DFT results

Q: What does HSE06 + spin-orbit coupling give for the Si0.21875Ge0.78125–Si0.40625Ge0.59375 heterointerface (substrate: Si0.5Ge0.5(001))?
A: The conduction band offset ΔEc (positive if lower in the first layer) is -0.073 eV, the valence band offset ΔEv (positive if lower in the second layer) is 0.196 eV, the calculated band gap Eg of the first layer is 0.832 eV and the calculated band gap Eg of the second layer is 0.955 eV.

Q: What does HSE06 give for a ZnSnSb2 (100)/ZnTe (100) junction, coincidence cell 2 (remark: not checked against measurements)?
A: The valence band offset ΔEv (positive if lower in the substrate) is 0.51 eV and the conduction band offset ΔEc (positive if lower in the substrate) is -1.17 eV.